Simulation summary

* Bi3In3S8 (space group R-3m): r2SCAN+rVV10 bulk modulus 61 GPa
* V3RbO8 (space group P2_1/m): r²SCAN bulk modulus 32 GPa
* Hf5N2 (space group C2/c): r2SCAN+rVV10 bulk modulus 178 GPa
* La3SbSe2 (space group Immm): r2SCAN+rVV10 bulk modulus 68 GPa
* Ga2MnCr3 (space group P4/mmm): r²SCAN bulk modulus 85 GPa
* monoclinic In2Ge2O7: r²SCAN bulk modulus 150 GPa
* Al6NbTa (space group P4/mmm): r²SCAN bulk modulus 140 GPa
* Ti3Hf (space group P6_3/mmc): r2SCAN+rVV10 bulk modulus 116 GPa
* CuRh3La2 (space group R-3m): r²SCAN bulk modulus 129 GPa
* Dy2InSe (space group Cmcm): r²SCAN bulk modulus 73 GPa
* Sc2LiO3 (space group C2/m): r²SCAN bulk modulus 151 GPa
* CrIr7 (space group Fm-3m): r²SCAN bulk modulus 345 GPa
* GaPdSm (space group Pnma): r²SCAN bulk modulus 97 GPa
* Tb2PdAl4Ge2 (space group I4/mmm): r²SCAN bulk modulus 96 GPa
* FeNiSiO4 (space group Pnma): r2SCAN+U bulk modulus 150 GPa
* MnWB2 (space group Amm2): r²SCAN bulk modulus 277 GPa
* Sr3PbO4 (space group Pmn21): r²SCAN bulk modulus 83 GPa
* BiIn3Te (space group P3m1): r2SCAN+rVV10 bulk modulus 27 GPa
* AlHfAu2 (space group Fm-3m): r²SCAN bulk modulus 158 GPa
* ZnCu2SiTe4 (space group I-4): r²SCAN bulk modulus 56 GPa
* BiSn2Ga (space group I-42d): r²SCAN bulk modulus 42 GPa
* TaRuO4 (space group C2/m): r²SCAN bulk modulus 226 GPa
* Fe4CoBi5O15 (space group P1): r²SCAN bulk modulus 77 GPa
* In9Ag2Sr3 (space group Immm): r²SCAN bulk modulus 46 GPa
* Mo2Ta (space group I4/mmm): r2SCAN+rVV10 bulk modulus 259 GPa
* Th2CoN3 (space group Immm): r²SCAN bulk modulus 212 GPa
* Mo3MnB4 (space group Pm): r²SCAN bulk modulus 274 GPa
* PtPd2Ti2 (space group Cmcm): r2SCAN+rVV10 bulk modulus 194 GPa
* CuAu-ordered GaAlAs2 (space group P-4m2): r2SCAN+rVV10 bulk modulus 76 GPa
* OsMo2Ti8 (space group C2/m): r²SCAN bulk modulus 153 GPa
* Sr4Ca3HgCo4(PO4)8 (space group P1): r2SCAN+U bulk modulus 83 GPa
* W7NbTa24 (space group Fmmm): r²SCAN bulk modulus 222 GPa